We ran SOGGA on the (10-10) Bi1 Cu2 Sn1 surface (P-3m1) (11.0 Å film) (remark: doubtful: it includes the strain energy of another functional's geometry) and found that its γ_surf is 0.79 J/m².

We ran HSE06+D3 on ordered GaTe0.25Se0.5S0.25 (P2/m) and found that its calculated energy gap is 1.79 eV.

We ran r²SCAN+rVV10 on a neutral Ga-on-B antisite in Ga3BNP3 (Amm2) (48-atom cell, from the pure elements) and found that its defect formation enthalpy ΔH_f is -0.01 eV.

When Ir2 La3 Ni1 Zn3 (P-62m) is calculated with r2SCAN, the calculated energy gap is 0.00 eV.

We ran LDA on a two-dimensional (2D) nanosheet of Nb1 S6 Sn2 (C2/m) (2 layers) and found that its electronic density of states near the Fermi level (within about 0.2 eV) is 0.220 states/eV per atom.

When Nb on the Ti site (Nb(Ti)) in Cr2 Ni1 O6 Ti1 (R3) (1 in 4) is calculated with PBEsol, the ΔE_sub is 1.97 eV.

We ran HSE06 on a neutral W vacancy (V(W)) in Mo1 P3 Ta1 W1 (R3) (24-atom cell, from the pure elements) (remark: doubtful: it includes the strain energy of another functional's geometry) and found that its defect formation enthalpy ΔH_f is 1.69 eV.

We ran r2SCAN on neutral Mg on the Zn site (Mg(Zn)) in Mg1 Sr5 Zn2 (Fmmm) (32-atom cell, from the pure elements) and found that its defect formation enthalpy ΔH_f is 0.45 eV.

When the (110) Ge1 Ir1 Sr2 surface (Amm2) (9.5 Å film) is calculated with HSE06 (remark: doubtful: it includes the strain energy of another functional's geometry), the γ_surf is 0.76 J/m².

When the (11-20) Al1 La1 O6 W1 surface (P312) (10.1 Å film) is calculated with r2SCAN, the calculated minimum direct band gap is 3.204 eV.

When Co4 Ni1 Pd2 Pt3 (P4/mmm) is calculated with PBEsol+DMFT, the largest screened d-shell local moment in the paramagnetic phase is 1.623 Bohr magnetons, the max. d-shell μ_inst is 1.910 Bohr magnetons and the mass enhancement factor is 4.007.

When a two-dimensional (2D) nanosheet of Ge1 S2 Se4 Sn2 is calculated with PBEsol, the IP is 5.87 eV.